Q: What does SevenNet-l3i5 (machine-learned potential) give for AgRh5Se8 (F-43m)?
A: The shear modulus (VRH average) is 11.79 GPa, the E_Hill is 34.03 GPa, the single-crystal elastic constant C11 is 111.9 GPa, the single-crystal elastic constant C12 is 92.35 GPa, the single-crystal elastic constant C44 is 13.36 GPa and the Voigt-Reuss-Hill Poisson ratio ν_VRH is 0.443.